First-principles data

1. amorphous InGaZnO₄ with a low mass density of 5.24 g cm⁻³, In atom (bonded to 6 O at 2.11 to 2.44 Å), defect-free, melt-quenched sample 4: LAK on r2SCAN geometries (remark: such values missed their lab check, which had only other elements; a learned potential made the glass) ¹¹⁵In nuclear quadrupole coupling constant (C_Q) 211 MHz
2. the aqueous equilibrium [Pb(OH)2(H2O)2] ⇌ [Pb(OH)3]⁻ + H2O + H⁺: r2SCAN-D4/SMD//B3LYP-D4 with no outer waters and a literature proton hydration energy (remark: the same calculation in ωB97M-V/SMD missed its lab check; the method's mean absolute error on like measurements is 4.0 log units) pK_a at 25 °C 12.4
3. one He atom on free-standing monolayer 1H-MoS2 with two neighbouring S vacancies in the upper face, in its physisorption well on the upper side: r2SCAN+rVV10 total spin moment M_s 0.00 Bohr magnetons
4. amorphous SiO₂ with 4.1 Si-CH₃ groups/nm², C atom (bonded to 3 H and C; one of 3 alike) of intact adsorbed AlEt3, adsorbed at a surface density of 0.69 × 10¹⁴ per cm²: r2SCAN+rVV10 (remark: one small patch, and a learned potential made the glass; at best metastable, as a reacted form is lower) minimum bond distance r_min(C–H) 1.09 Å, max. C-H bond distance 1.10 Å, C–C bond length 1.53 Å, height z (z = 0 at the top heavy atom of the adsorbate-free surface) 0.5 Å
5. clean Si(001)-(2×1) surface, ε_xx = ε_yy = +1.5%, reaction Ge2H6(g) → GeH3* + GeH3* (dissociative adsorption; the two halves go to facing atoms of two dimer rows) at whichever two nearby dimer atoms give the lowest path (bare Si and bare Si), lateral cell area of 2.44 nm²: r2SCAN+rVV10 TS bond distance Ge-Si, shorter of the two bonds formed in the reaction 2.72 Å, TS bond distance Ge-Si, longer of the two bonds formed in the reaction 3.05 Å, transition-state interatomic distance of the Ge–Ge bond broken in the reaction 2.65 Å, minimum possible magnitude of the imaginary frequency at the saddle point 157 cm-1
6. B segregated at the fcc Rh Σ5 (310)[001] symmetric tilt GB, 1.09 solutes per nm² of boundary: DFT (PBEsol) (remark: the same calculation in r2SCAN missed its lab check) lowest segregation energy E_seg,min with respect to the most stable solute site in bulk Rh (negative if bound) -1.28 eV
7. splitting of surface-bound HCl into surface-bound Cl and H on (112)-oriented, Si-terminated tetragonal MoSi₂ predosed with oxygen to a surface density of 14.5 atoms/nm², lateral cell area: 1.24 nm²: optB88-vdW//rev-vdW-DF2 (remark: the same calculation in rev-vdW-DF2 missed its lab check on clean surfaces' barriers; the layer has a lower arrangement that the search missed; the surface itself rearranges; the layer rearranges into a higher form than its reference, and a lower one may exist; may include a further rebuilding of the surface) E_TS − E(gas-phase reactant) 0.16 eV, ΔE_TS relative to the clean surface (gas-phase reference for both) 0.21 eV
8. SrTiO₃ (perovskite, 4 f.u. cell, 1 Hf in place of Ti), P1 film in (110) orientation, strained -2% along both in-plane directions: r2SCAN+rVV10 (remark: not checked against measurements; for one orientation of the dopants) average length of the bonds to strontium 2.698 Å, shortest Sr bond length 2.511 Å, effective CN of Sr atoms 10.4, maximum atomic displacement of Sr relative to its ideal position 0.09 Å, average length of the bonds to hafnium 2.037 Å, shortest Hf bond length 2.019 Å
9. the reaction CH2CCH2* → CH2CCH* + H* on Mo(321): harmonic transition-state theory on RPBE//rev-vdW-DF2 log10(k_f/s⁻¹) at 200 °C 9.7, log10(k_f/s⁻¹) at 300 °C 10.3, log10(k_f/s⁻¹) at 400 °C 10.8, lg(k_rev/s⁻¹) at 300 °C, site-normalised, unit coverages 2.4, log10 γ at 300 °C, γ = reaction probability per gas-surface collision 0.0
10. gas-phase reaction Zr(MeCp)2Me(OMe) + HF → Zr(MeCp)2MeF + MeOH: CCSD(T)//PBE0-D3(BJ) (remark: not checked against measurements) ΔrH(298 K) -41.2 kJ mol⁻¹
11. F occupying the oxygen site in amorphous 3:1:1 In-Ga-Zn oxide, O site with Zn–O = 1.91 Å and In–O = 2.02, 2.03 Å before defect formation: DFT (r2SCAN) (remark: a learned potential made the glass; not checked against measurements; one site in one model; the ion has left its site, so it's more like an interstitial near a neutral vacancy; in a larger cell the conduction band may take its electrons; includes a lasting rearrangement of the glass) transition level (+/-) below E_c -1.29 eV
12. pristine Ru(0001), reaction SiMe3Cl → SiMe3* + Cl* (SiMe3Cl = chlorotrimethylsilane), slab cell with a surface area of 1.01 nm²: rev-vdW-DF2//r2SCAN+rVV10 (remark: r2SCAN+rVV10 missed its lab check on barriers) activation barrier from the adsorbed state 0.56 eV, TS energy relative to separated reactants -0.12 eV
13. free-standing rutile (P42/mnm) TiO₂(101) slab with 6 cation layers, 2×1 cell, with 2 × (O replaced by 2 F) on each face per 50 Å² cell: one-shot HSE06 on r2SCAN+rVV10 orbitals and geometries (remark: not checked against measurements; the k-mesh can miss a band edge) energy from the valence band maximum to the vacuum level (average of both surfaces) 8.96 eV
14. antipolar o-ZrO₂ (Pbca) with 3.12% Mg cation substitution compensated by 1.56% vacancies on the O sublattice, epitaxially strained to the (111) plane of the polar phase at -3% biaxial strain, in its own lowest-energy orientation, single Zr₃₁MgO₆₃ SQS: DFT-LDA (remark: not checked against measurements) shortest pseudocubic lattice parameter 4.945 Å, intermediate pseudocubic lattice parameter 4.996 Å, longest edge of the pseudocubic cell 5.143 Å
15. hydroxylated monoclinic ZrO2(-111), with 4.5 bridging OH per nm², reaction O-H* + Ru(tmm)(CO)3 → O-Ru(CO)3(tmm·H)* (Ru(tmm)(CO)3 = tricarbonyl(trimethylenemethane)ruthenium) at a full inhibitor layer of trimethoxy(propyl)silane (bound by Si(nPr)(OMe)3 + H* → SiC5H13O2* + CH4O; 2.3 per nm²), 1.33 nm² cell, gas at 10 Pa: transition-state theory on rev-vdW-DF2//r2SCAN+rVV10 (remark: not checked against measurements; from a constrained structure, not a true saddle; the final products' energy is unknown; with estimated vibrations) log10(r_net / s⁻¹) per site at 150 °C, competing reactions neglected -41.1, log10(r_net / s⁻¹) per site at 250 °C, competing reactions neglected -33.4, log10(r_net / s⁻¹) per site at 350 °C, competing reactions neglected -28.1
16. non-crystalline In–Ga–Zn oxide with [In]:[Ga]:[Zn] = 1:3:6, Zn atom (neighbours O at 1.94, 1.98, 2.09, 2.18 and 2.27 Å; nearest metal Ga at 2.94 Å; 7.83 Å from the defect) at an O vacancy holding one H (charge 0; as H on metal; the missing O was bonded to 1 Ga and 3 Zn; nearest metals Ga at 1.8 Å, Zn at 1.9 Å, Zn at 2.2 Å, Zn at 2.7 Å and Zn at 3.3 Å): LAK on r2SCAN geometries (remark: not checked against measurements; a learned potential made the glass; the isotropic part lacks core polarization; this form is never the stable one in HSE06) ⁶⁷Zn isotropic hyperfine parameter A_iso 7.6 MHz, ⁶⁷Zn hyperfine coupling A_xx (smallest-magnitude principal value) 7.2 MHz, ⁶⁷Zn hyperfine coupling A_yy (intermediate-magnitude principal value) 7.3 MHz, principal ⁶⁷Zn hyperfine coupling constant of largest magnitude 8.2 MHz